Calculated properties

Calculations on SnBa4SiS8 [Pm, monoclinic] with r2SCAN yield an average distance from Si to its 4 nearest neighbors of 2.134 Å and an average distance from Sn to its 4 nearest neighbors of 2.374 Å.

With r2SCAN, we obtain for MgCaSi2Ge [Pm, monoclinic] an average distance from Si to its 4 nearest neighbors of 2.531 Å and an average distance from Ge to its 4 nearest neighbors of 2.527 Å.

With HSE06, we obtain for Ba2SiO4 [P21/m, monoclinic] an average distance from Si to its 4 nearest neighbors of 1.635 Å.

Calculations on InYSi2O7 [C2, monoclinic] with HSE06 yield an average distance from Si to its 4 nearest neighbors of 1.628 Å.